Computed values

Calculations on Ba1 Ge1 O7 Si1 Zn2 in P21/m with LDA (remark: doubtful: it includes the strain energy of another functional's geometry) yield a mixing energy relative to BaZn2Si2O7 and BaZn2Ge2O7 in the Cmcm structure of 0.420 meV/atom.